When a C atom (in C8H8O2Ru; bonded to H, 2 C and Ru; one of 4 alike) of the adsorbed product of the step Ru(chd)(CO)3 → Ru(chd)(CO)2* + CO (chd = 1,3-cyclohexadiene) on hydroxylated monoclinic HfO2 (-111) facet with 2.3 terminal OH and 2.3 μ-OH groups per nm² (coverage 0.76 per nm²) is calculated with PBEsol ΔSCF on r2SCAN+rVV10 geometries (remark: its lab check passed, but had no case like this; the product may have lower forms), the C 1s XPS peak position on a binding-energy scale zeroed at the adsorbate-free surface's vacuum level and calibrated with one measured line is 289.44 eV.
We ran ωB97M-V//ωB97X-D3(BJ) on the reaction SnH3(SiH3)⁺(g) → SnH3(g) + SiH3⁺(g) (remark: not checked against measurements) and found that its reaction energy for dissociation at 0 K is 1.70 eV.
We ran HSE on the point defect Ga_Si in α-quartz silicon(IV) oxide (net spin 2 μB at charge +1 and 1 μB at charge 0, in a metastable form at charge 0) (remark: from an extrapolated curve; such barriers missed their lab check, and real ones can be far lower) and found that its ΔE_b for hole capture, q = 0 (classical, from potential energy curves along the configuration coordinate) is 0.17 eV and its Marcus barrier for valence-band hole capture by the 0 charge state is 0.18 eV.
We ran ωB97M-V//ωB97X-D3(BJ) on the removal of one fluorine atom from an isolated SnF2(OH)2 molecule to leave SnF(OH)2 (remark: not checked against measurements) and found that its BDE(0 K) is 4.70 eV.
We ran DFT-LDA on antipolar orthorhombic (Pbca) ZrO2 with Sc on 12.5% of the cation sites and compensating vacancies on 3.12% of the O sites (stress-free, one quasi-random Zr28Sc4O62 cell) (remark: not checked against measurements) and found that its shortest pseudocubic lattice parameter is 4.997 Å, its intermediate pseudo-cubic cell parameter is 5.057 Å and its longest cell edge in the pseudocubic setting is 5.163 Å.
When the reaction ReO3(NH2)⁺(g) → ReO3(g) + NH2⁺(g) is calculated with ωB97M-V//ωB97X-D3(BJ) (remark: not checked against measurements), the reaction energy for dissociation at 0 K is 4.16 eV.
When the reaction MoCp2H2 → MoH(C5H5)2* + H* (MoCp2H2 = bis(cyclopentadienyl)dihydridomolybdenum) at a full inhibitor layer of aniline (bound by aniline → C6H6N* + ½ H2; 2.6 per nm²), less one molecule per cell, on clean (110) facet of Mo (1.54 nm² cell) is calculated with optB88-vdW//r2SCAN+rVV10 (remark: not checked against measurements), the saddle-point energy relative to the isolated reactants is -1.49 eV, the E_a from the adsorbed state is 0.59 eV, the change in transition-state energy on inhibition, inhibited minus uninhibited, most favourable site on each surface is 1.26 eV and the final-state energy with products adsorbed, relative to reactants at infinite separation is -2.04 eV.
When the reaction Mo(N(CH3)2)4(NH)* → Mo(HN(CH3)2)(N(CH3)2)3N* on Mo/N-terminated β-Mo2N(001) is calculated with rev-vdW-DF2, the length of the breaking N-H bond in the transition state is 1.23 Å, the d(N–H) at the transition state for the incipient bond is 1.42 Å, the modulus of the imaginary harmonic frequency of the transition structure on a rigid slab is 1188 1/cm, the net Bader charge on the adsorbate in the activated complex is -1.29 e and the ZPE correction to E_a,fwd is -0.11 eV.
When the reaction SiH2* → SiH* + H* (decomposition of an adsorbed fragment; the group's H moves to a surface Si atom that is two bonds from its site) bridging the two atoms of one dimer (Si and Si) on Si(001)-2×1 surface with a single subsurface P atom beneath the reactive site, otherwise clean (2.36 nm² cell) is calculated with transition-state theory on RPBE//r2SCAN+rVV10 (remark: r2SCAN+rVV10 missed its lab check on barriers), the decadic logarithm of the kinetic constant for passing over the barrier, k in s⁻¹, at 400 °C is 8.6, the decadic logarithm of the kinetic constant for passing over the barrier, k in s⁻¹, at 600 °C is 9.6, the decadic logarithm of the kinetic constant for passing over the barrier, k in s⁻¹, at 800 °C is 10.2 and the decadic logarithm of the kinetic constant for passing over the barrier, k in s⁻¹, at 1000 °C is 10.7.
We ran HSE on O_N in the TiN(001)/m-ZrO2(010)/TiN(001) stack (4.2 Å inside the electrode from interface 1, at a site bonded to 6 Ti, 9.2×10¹³ per cm²) (remark: one site in one model; not checked against measurements) and found that its E^f at E_F of the metal electrode, vs. O2 and N2 molecules is -1.70 eV.
When gaseous HfHCl3⁻ (doublet, anion of: trichlorohydridohafnium) is calculated with ωB97X-D3(BJ), the d(Hf–H) is 1.884 Å, the distance from the hafnium centre to a ligand chlorine atom is 2.422 Å, the smallest angle subtended at hafnium by two bonded chlorine atoms is 101 degrees, the largest Cl–Hf–Cl bond angle is 142 degrees, the minimum Cl-Hf-H angle is 93 degrees and the widest Cl–Hf–H angle is 133 degrees.
When LuGe2 [Cmcm] ((110) top surface, current in that plane and perpendicular to [001], single crystal with fully diffuse surfaces) is calculated with r2SCAN + a Boltzmann size-effect model (remark: not checked against measurements; its bulk resistivity comes from a calculation that missed its lab check), the thin-film resistivity at 295 K and 5 nm thickness is 68.0 μΩ cm, the thin-film resistivity at 295 K and 10 nm thickness is 56.0 μΩ cm and the thin-film resistivity at 295 K and 20 nm thickness is 50.0 μΩ cm.